Within AM05, Y6FeBi2 in P-62m is found to have a density of states within about 0.2 eV of the Fermi level of 1.019 states/eV per atom, a spin polarisation near the Fermi level of 17.96 % and a largest spin moment on one atom of 1.407 μB.

V4Ni in Fmmm, #69 was studied in RPA@r2SCAN, where its energy of formation equals -0.06 eV/atom.

Within PET-OMat-S (machine-learned potential), KTlI2 in R-3m, #166 (at 8 GPa) is found to have a volume of 33.2 Å³/atom.

C24H12B2N4S4 in P-1, #2 (at 1.5 GPa) was studied in r2SCAN+D3(BJ) (remark: without LO-TO splitting), where its top optical phonon equals 3232 cm-1.

Within MS-B86bl, Sn3Si4C5 in P3m1, #156 is found to have a density of states within about 0.4 eV of the Fermi level of 0.180 states/eV per atom.

Within r2SCAN+D3(BJ), BiSbSeTe2 in R3m, #160 is found to have an elastic constant C13 of 19.21 GPa, an elastic constant C33 of 34.70 GPa, an elastic constant C44 of 20.08 GPa and a Poisson's ratio (Hill average) of 0.238.

CuBi in Pmma, #51 was studied in rev-vdW-DF2, where its volume equals 21.8 Å³/atom.

Pt2PdNi3 in P2/m, #10 was studied in DFT-PBEsol, where its density equals 14.60 g/cm³, its mean distance to the nearest neighbour equals 2.588 Å, its lattice constant a equals 4.457 Å, its lattice constant b equals 2.671 Å, its lattice constant c equals 6.435 Å and its β of the conventional cell equals 93.16 °.